amorphous SiO2 with 4.1 F per nm², etch step (*O)3SiF + H(g) → (*O)2SiHF + *O• (H• breaking the Si-O back bond, from the Si side), at a site where one Si atom starts bonded to F at 1.56, O at 1.61, O at 1.62, O at 1.63 Å, 1.45 nm² cell by HSE06-D3(BJ)//r2SCAN+rVV10 with a ωB97M-V cluster correction (remark: not checked against measurements; one patch of a glass that a learned potential made; one site of one small amorphous model; the surface is metastable, as it has a lower form) → adsorption energy E_ads prior to reaction, with negative values for exothermic adsorption 0.03 eV, E(product) − E(separated reactants) 1.04 eV